Calculated properties

Within HSE06 hybrid DFT, Ga substituting for Al in Y3ZnAl2 [P4/mmm] (1 in 8) (remark: doubtful: it includes the strain energy of another functional's geometry) is found to have a substitution energy of -0.30 eV.

Br incorporated on the Cl sublattice (BrCl) in K₂OsO₂Cl₄ [I4/mmm] (1 in 16) was studied in r²SCAN+D3(BJ), where its substitution energy equals 0.35 eV.

Ga substituting for Au (next to 2 Au and 10 Cu) in Au3Cu13 [Amm2] (1 in 6) was studied in BEEF-vdW (remark: doubtful: it includes the strain energy of another functional's geometry), where its substitution energy equals -0.38 eV.

Within SevenNet-0 (machine-learned potential), Ga incorporated on the Nb sublattice (GaNb) in Nb₂O₅ [P1̄] (1 in 8) is found to have a substitution energy of 6.47 eV.